{"compound": "Rb3Pb2F11", "space_group": "I4/mmm", "method": "DFT-HSE06", "computed smallest direct band-gap energy Eg,dir [eV]": 5.09}
{"compound": "SiPoO4", "space_group": "I41/amd", "method": "DFT-HSE06", "computed smallest direct band-gap energy Eg,dir [eV]": 5.80}
{"compound": "Hf2ON2", "space_group": "Ibca", "method": "DFT-r2SCAN", "computed smallest direct band-gap energy Eg,dir [eV]": 2.52}
{"compound": "Na3TcO5", "space_group": "P4/nmm", "method": "DFT-HSE06", "computed smallest direct band-gap energy Eg,dir [eV]": 2.94}